rutile (titanium(IV) oxide) / DFT (r2SCAN) / energy difference ΔE relative to the anatase polymorph 10.66 meV atom⁻¹